Computed values

diamond(111):H at one monolayer, one H bonded to each outermost C atom, etch step (*C)3CH + H(g) → (*C)2CH2 + *C• (H• breaking the C-C back bond), lateral cell size: 0.88 nm² / r2SCAN+rVV10 / C-H distance at the transition state (a bond that the reaction forms) 1.33 Å / C-C distance at the transition state (a bond that the reaction breaks) 1.83 Å / lower bound on the transition state's imaginary frequency 1211 cm-1